Computed values

With PET-OMAD-S (machine-learned potential), we obtain for the (110) surface of Si3C2Ge (C2221) (9.1 Å film) a γ_surf of 1.47 J m⁻². With DFT-PBE, we obtain for a (11-20) slab of ordered Zr0.5Ti0.5N (P-6m2) (t_film = 6.1 Å) (remark: doubtful: it includes the strain energy of another functional's geometry) a γ_surf of 2.40 J m⁻². Calculations on a (110) slab of W6C5 (C2/m) (t_film = 13.1 Å) with DFT-PBEsol yield a γ_surf of 2.40 J m⁻². Calculations on the (11-20) surface of MnPdTe2 (P-3m1) (8.3 Å film) with PW91 (remark: doubtful: it includes the strain energy of another functional's geometry) yield a γ_surf of 0.43 J m⁻². With DFT-PBEsol, we obtain for a (010) slab of Au3Ag (C2/m) (t_film = 4.3 Å) a γ_surf of 1.28 J m⁻². With DFT (r2SCAN), we obtain for a (110) slab of CsCl-type TiRu (t_film = 13.1 Å) (remark: doubtful: it includes the strain energy of another functional's geometry) a γ_surf of 2.80 J m⁻². Calculations on a (100) slab of tungsten diphosphide (C2/m) (t_film = 14.9 Å) with DFT (r2SCAN) (remark: doubtful: it includes the strain energy of another functional's geometry) yield a γ_surf of 1.63 J m⁻². With vdW-DF-cx, we obtain for the (11-20) surface of GaBNSb (P3m1) (5.2 Å film) (remark: doubtful: it includes the strain energy of another functional's geometry) a γ_surf of 0.54 J m⁻². Calculations on the (010) surface of In3PAsSb (Imm2) (6.5 Å film) with DFT (r2SCAN) (remark: doubtful: it includes the strain energy of another functional's geometry) yield a γ_surf of 0.58 J m⁻². Calculations on a (10-10) slab of HfZr2N3 (P-3m1) (t_film = 5.5 Å) with DFT-PBEsol yield a γ_surf of 2.87 J m⁻². Calculations on a (100) slab of B27 titanium monosilicide (t_film = 9.8 Å) with r2SCAN+rVV10 yield a γ_surf of 2.70 J m⁻². With PET-OMat-S (machine-learned potential), we obtain for a (110) slab of Heusler Ni2MnSn (t_film = 8.4 Å) a γ_surf of 1.28 J m⁻². With MACE-MPA-0 (machine-learned potential), we obtain for a (100) slab of Co2InSb (C2/m) (t_film = 18.1 Å) a γ_surf of 1.07 J m⁻². Calculations on the (010) surface of TiMoCo2Si2 (Pmc21) (20.6 Å film) with PET-OMat-S (machine-learned potential) yield a γ_surf of 2.66 J m⁻². As measured, TiO2 (rutile, P42/mnm) has a mean surface energy of 2.2 J/m² (surface enthalpy). With DFT (r2SCAN), we obtain for a (10-11) slab of titanium dioxide (P6222) (t_film = 7.8 Å) a γ_surf of 0.31 J m⁻². With DFT-PBE, we obtain for a (0001) slab of rh-indium oxide (t_film = 4.8 Å) (remark: doubtful: it includes the strain energy of another functional's geometry) a γ_surf of 1.28 J m⁻². With DFT-PBE, we obtain for a (110) slab of WCrN2 (I4mm) (t_film = 3.9 Å) (remark: doubtful) a γ_surf of 1.29 J m⁻². Calculations on a (010) slab of GaAl2P3 (Imm2) (t_film = 17.4 Å) with PW91 yield a γ_surf of 0.94 J m⁻². With DFT-PBE, we obtain for a (010) slab of ordered CuGa0.5Al0.5O2 (C2/m) (t_film = 4.4 Å) a γ_surf of 1.13 J m⁻². Calculations on a (001) slab of Al2Cu (Immm) (t_film = 16.6 Å) with r2SCAN+D3(BJ) (remark: doubtful: it includes the strain energy of another functional's geometry) yield a γ_surf of 1.34 J m⁻². With SevenNet-0 (machine-learned potential), we obtain for a (100) slab of ordered Hf0.5Ti0.5O2 (Pmn21) (t_film = 3.9 Å) a γ_surf of 0.47 J m⁻². Calculations on a (100) slab of LaPd2Sb2 (P4/nmm) (t_film = 4.6 Å) with PET-OMAD-S (machine-learned potential) yield a γ_surf of 0.67 J m⁻². Calculations on the (110) surface of CuTe (Fm-3m) (9.5 Å film) with PBE+D3(BJ) yield a γ_surf of 0.89 J m⁻². In the lab, the (111) surface of SrF2 (Fm-3m) shows a surface energy of 0.43 J/m² (single crystal, (111) face, cleavage). With DFT (LDA), we obtain for the (111) surface of cubic SrF2 (Fm-3m) (9.9 Å film) (remark: doubtful: it includes the strain energy of another functional's geometry) a γ_surf of 0.53 J m⁻².